DFT results

HSE run on BaAl2S4 [I422], (100) surface, 15.3 Å film finished: mean nearest-neighbor separation = 2.398 Å, height difference between the highest and lowest nuclei in the film = 14.13 Å, minimum distance between any two atoms = 2.249 Å
GGA-PBEsol run on Ni2PtCo3, (100) film, around 11 Å in thickness, indices relative to the ordered structure's axes, outermost Ni exchanged for Cu finished: mean nearest-neighbor separation = 2.424 Å, thickness d from the bottommost to the topmost atom = 10.02 Å, shortest interatomic distance between a substituted site and the remainder of the film = 2.424 Å
r²SCAN run on (110) Au5Ta surface [C2/m], 8.3 Å thick film finished: mean nearest-neighbor separation = 2.710 Å, height difference between the highest and lowest nuclei in the film = 7.248 Å, minimum distance between any two atoms = 2.670 Å
GGA-PBEsol run on Cr5MnRh6 [Cmmm], (010) surface, 5.6 Å film (remark: not the ground state; doubtful) finished: mean nearest-neighbor separation = 2.551 Å, height difference between the highest and lowest nuclei in the film = 4.126 Å, minimum distance between any two atoms = 2.498 Å
GGA-PBEsol run on HgGeSe [Pmn21], (110) surface, 13.3 Å film finished: mean nearest-neighbor separation = 2.668 Å, height difference between the highest and lowest nuclei in the film = 11.66 Å, minimum distance between any two atoms = 2.470 Å
r²SCAN+D3(BJ) run on Sb4S3Se3 [Pmc21], sheet, number of layers: 1 finished: mean nearest-neighbor separation = 2.541 Å, thickness d from the bottommost to the topmost atom = 7.026 Å, unit-cell edge length a = 3.864 Å, b-axis lattice constant = 9.457 Å
r²SCAN run on (10-10) Sn2In3RhSc3 surface [P-62m], 12.7 Å thick film finished: mean nearest-neighbor separation = 2.789 Å, height difference between the highest and lowest nuclei in the film = 10.84 Å, minimum distance between any two atoms = 2.660 Å
r²SCAN run on (010) InZn2Y8 surface [C2/m], 7.7 Å thick film finished: mean nearest-neighbor separation = 3.025 Å, height difference between the highest and lowest nuclei in the film = 5.751 Å, minimum distance between any two atoms = 2.973 Å
r²SCAN run on (010) ZnRb2Ge surface [Cmcm], 11.8 Å thick film finished: mean nearest-neighbor separation = 2.934 Å, height difference between the highest and lowest nuclei in the film = 11.82 Å, minimum distance between any two atoms = 2.368 Å
GGA-PBEsol run on Zn6Pt3Sr2, (10-10) film, around 13 Å in thickness, indices relative to the ordered structure's axes, outermost Pt exchanged for Pd finished: mean nearest-neighbor separation = 2.619 Å, thickness d from the bottommost to the topmost atom = 11.47 Å, shortest interatomic distance between a substituted site and the remainder of the film = 2.459 Å
r²SCAN run on Pt3Pd5Ru [Imm2] (remark: doubtful: the cells may be in different spin or electronic states, so their differences needn't come from the stated change) finished: mean nearest-neighbor separation = 2.724 Å, unit-cell edge length a = 3.910 Å, b-axis lattice constant = 8.268 Å, unit cell dimension c = 8.302 Å, mean Pt–neighbor distance (12 nearest neighbors) = 2.763 Å, mean Pd–neighbor distance (12 nearest neighbors) = 2.768 Å
r²SCAN run on (110) arsenopyrite-type FeAsSe surface, 11.8 Å thick film (remark: doubtful) finished: mean nearest-neighbor separation = 2.343 Å, height difference between the highest and lowest nuclei in the film = 12.36 Å, minimum distance between any two atoms = 2.310 Å